DFT results

MoEuF6 (space group R-3, #148) was studied in r²SCAN+U, where its ratio of absorption cross-section to particle volume for a small sphere suspended in water at wavelengths of 400 to 700 nm equals 0.01 μm²/μm³ and its ratio of absorption cross-section to particle volume for a small sphere suspended in water at wavelengths of 700 to 1350 nm equals 0.46 μm²/μm³.